Calculated properties

At the a collision-limit estimate on r²SCAN-D4//PBE0-D3(BJ) level, the gas-phase reaction SnH2(NH2Me) → SnH2 + MeNH2 (remark: not checked against measurements) shows a log10 of an upper bound on the high-pressure rate constant in s⁻¹ at 200 °C of 5.6, a log10 of an upper bound on the high-pressure rate constant in s⁻¹ at 300 °C of 7.5 and a log10 of an upper bound on the high-pressure rate constant in s⁻¹ at 400 °C of 8.9. At the DFT (LDA) level, monoclinic (P21/c) ZrO2 with Gd on 12.5% and Ge on 6.25% of cation sites and compensating vacancies on 3.12% of O sites (0 GPa, Zr26Gd4Ge2O62 quasirandom supercell, single configuration) (remark: not checked against measurements) shows an orientationally averaged ε∞ of 5.07. According to PBE0-D3(BJ)/SMD//B3LYP-D4, the aqueous oxidation of the Si-Si bond of SiH(OH)-SiH2 in the ring SiH(OH)(SiH2)4 (a cluster model of amorphous silicon) by H2O2 (3 additional explicit waters, etchant concentration 1 mol L⁻¹, via a stepwise oxidation mechanism, not the lowest route located) (remark: this method missed its lab check) has a Gibbs energy of activation at 25 °C taken as the largest increase from the reactants or any preceding minimum of 72.4 kJ/mol. At the scalar-relativistic CCSD(T) level, the isolated neutral Ba–Ta diatomic system (lowest state found, head-on (180° c.m. scattering), c.m. energies) (remark: not checked against measurements) shows a classical turning point at 300 eV of 1.013 Å and a classical turning point at 1000 eV of 0.756 Å.